Calculated properties

According to GGA-PBEsol, tetragonal SnZrSe4 [I-4, tetragonal] (remark: doubtful) has a hole effective mass (harmonic mean over directions) of 0.652 m₀.
According to HSE, tetragonal MoRu2Ni [P4/mmm, tetragonal] has a computed bandgap energy of 0.00 eV.
According to HSE, cubic MgS2 [Pa-3, cubic] (-1% isotropic strain within the (001) plane) has a computed smallest direct gap of 3.724 eV.
At the r²SCAN level, rhombohedral SrHfO3 [R-3, rhombohedral] ((0001) biaxial strain, ε_∥ = +2%, ε_⊥ = 0) shows a lowest Γ-point phonon frequency excluding acoustic modes (imaginary reported as negative) of 109.0 cm^-1, an average ε_∞ of 3.616, a zero-frequency electronic refractive index (directional average) of 1.902 and a Δn (n_e − n_o) of -0.103.
At the GGA-PBEsol level, Y2ZnIn [I4/mmm] shows a unit-cell edge length a of 5.123 angstrom, a unit-cell edge length c of 7.263 angstrom, a density of 6.238 g cm⁻³, a ⟨d_NN⟩ of 3.140 angstrom and an avg. distance from Y to its 8 NNs of 3.140 angstrom.
According to r2SCAN+D3(BJ), trigonal HfRuI6 [P-31m, trigonal] (remark: without LO-TO splitting) has a maximum zone-center phonon frequency (no LO-TO splitting) of 198 cm^-1.
At the GGA-PBEsol level, trigonal Co3Ag2Cu3 [P3m1, trigonal] shows a cell volume per atom of 12.5 Å3/atom.
At the r²SCAN level, orthorhombic Ta2O5 [Cmmm, orthorhombic] shows a unit-cell edge length a of 3.838 angstrom, a lattice constant b of 13.03 angstrom, a unit-cell edge length c of 3.858 angstrom, a density of 7.604 g cm⁻³, a ⟨d_NN⟩ of 1.933 angstrom and a min. Ta–1NN distance of 1.899 angstrom. Measurements on Ta2O5 (phase not stated) find a density of 8.2 g/cm³ (printed as specific gravity).